Simulation summary

| Crystal | Symmetry | Case | Theory | Remark | Result |
|---|---|---|---|---|---|
| ordered Hf₀.₂Ti₀.₈N | I4/m, No. 87 | -1.5% biaxial strain in the (100) plane | GFN1-xTB (tight binding) | - | strain energy per atom 4.684 meV/atom; mean in-plane stress σ_∥ (positive = tensile) -6.464 GPa |
| Ni2GeO4 | Fd-3m | - | r2SCAN meta-GGA | doubtful | electron band mass 0.36 m_0 |
| HfNbZr2S8 | C222 | - | DFT (PBEsol) | doubtful | average DOS within approximately ±0.4 eV of the Fermi level 0.322 states/eV per atom |
| GeSe | - | two-dimensional crystal, -1.5% biaxial strain in its plane | RPBE | doubtful: it relaxed to a cell whose proportions differ from the given one's by over 8% | valence band maximum below the vacuum level 4.72 eV |